DFT-PBE run on Eu2RhSi (Amm2, orthorhombic) finished: volume = 25 Å³ per atom
DFT-r2SCAN run on potassium tetrafluorogallate (Cmcm, orthorhombic) finished: shear modulus = 26 GPa, Young's modulus = 68 GPa